r2SCAN and r2SCAN+rVV10 run on CaGeTe2 in Pm (remark: signs depend on the cell's orientation) finished: linear electro-optic coefficient r62 = -51.7 pm/V, linear electro-optic coefficient r33 = 22.5 pm/V, linear electro-optic coefficient r11 = -14.6 pm/V, linear electro-optic coefficient r21 = -10.8 pm/V, linear electro-optic coefficient r31 = 4.64 pm/V, linear electro-optic coefficient r13 = -3.46 pm/V
DFT-r2SCAN run on trigonal silver(I) dicyanamide (AgC2N3) in No. 152 (remark: signs depend on the cell's orientation) finished: second-order nonlinear coefficient d11 = 0.21 pm/V
HSE06 + SOC run on monoclinic CaP2N4 in No. 9, mobile electrons finished: maximum power factor divided by relaxation time at 300 K = 16 ×10¹⁰ W/(m K² s), maximum power factor divided by relaxation time at 600 K = 38 ×10¹⁰ W/(m K² s), maximum power factor divided by relaxation time at 900 K = 54 ×10¹⁰ W/(m K² s)
r2SCAN+rVV10 run on orthorhombic ZrGeSe3S in No. 36 finished: specific heat cv at 298 K = 0.322 kJ/(kg K)
DFT-r2SCAN run on tetragonal Ta5Sb4 in No. 87 finished: highest phonon energy ħω_max = 28 meV
HSE06 + SOC run on rhombohedral Bi2GeS4 in No. 166, holes finished: maximum PF/τ at 300 K with a Seebeck coefficient of at least 100 μV/K in magnitude = 32 ×10¹⁰ W/(m K² s)
r2SCAN+U run on monoclinic Ba2CeSbO6 in No. 12 finished: maximum phonon frequency = 728 cm^-1, centroid of the phonon DOS = 278 cm^-1, Debye temperature ΘD based on the mean phonon frequency ⟨ω⟩ = 533 K, widest phononic band gap = 86 cm^-1, ZPE = 51.7 meV per atom, specific heat cv at 298 K = 0.328 kJ/(kg K)
DFT-r2SCAN run on monoclinic barium superoxide (Ba(O2)2) in No. 14 finished: E_form = -1.21 eV atom⁻¹
r2SCAN+rVV10 run on Se2S in P21, at 300 K finished: median phonon group velocity (heat-carrying modes, minimum-κ direction) = 1.1 km s⁻¹, median heat-carrier lifetime in the least thermally conductive direction = 6.7 ps
DFT-r2SCAN run on tetragonal Sc2O in No. 141 finished: E_form = -2.14 eV atom⁻¹
r2SCAN + SOC run on tetragonal Al2SbAs in No. 115 (remark: The undoped crystal's own electrons and holes change the coefficient by 10 μV/K or more up to 10¹⁸ per cm³ at 900 K, and the second set's often at heavier doping and lower temperature too. Those values hang on the gap, and on giving electrons and holes the same relaxation time. r2SCAN usually makes a gap too narrow. HSE06 gives these bands a gap of 1.14 eV) finished: intrinsic Saa(600 K) = -245 uV/K, intrinsic Saa(900 K) = -155 uV/K, intrinsic c-axis thermopower at 600 K = -238 uV/K, intrinsic c-axis thermopower at 900 K = -144 uV/K
r2SCAN+rVV10 run on trigonal Pt2Se3S in No. 164 finished: Pt-projected ⟨ωph⟩ = 146 cm^-1, Se-projected ⟨ωph⟩ = 178 cm^-1, S-projected ⟨ωph⟩ = 295 cm^-1
DFT-r2SCAN run on orthorhombic SrScAsH2 in No. 63 (remark: may be too low, without LO-TO splitting) finished: maximum phonon frequency = 1232 cm^-1
r2SCAN + SOC run on orthorhombic SrSn4Te5 in No. 71 (remark: The undoped crystal's own electrons and holes change the coefficient by 10 μV/K or more up to 10¹⁸ per cm³ at 600 K and up to 10¹⁹ at 900 K, and the second set's often at heavier doping and lower temperature too. Those values hang on the gap, and on giving electrons and holes the same relaxation time. r2SCAN usually makes a gap too narrow. HSE06 gives these bands a gap of 0.48 eV) finished: Seebeck coefficient α at 300 K without doping = 113 uV/K, Seebeck coefficient α at 600 K without doping = 40 uV/K, Seebeck coefficient α at 900 K without doping = 4 uV/K
r2SCAN+rVV10 run on tetragonal BaSr3S4 in No. 123, at a temperature of 300 K finished: lattice thermal conductivity = 6.7 W/mK, kL (no isotope scattering) = 6.8 W/mK, κ_lat (grain size 100 nm) = 3.8 W/mK, lattice thermal diffusivity = 4.9 mm²/s, constant-volume volumetric heat capacity ρc_v = 1.37 MJ/(m³ K), heat-capacity-weighted anharmonic linewidth (% of frequency) = 1.7
DFT-r2SCAN run on monoclinic Ag2Pt3O8 in No. 12 finished: shortest Pt–O distance = 1.98 Å, shortest Ag–O distance = 2.25 Å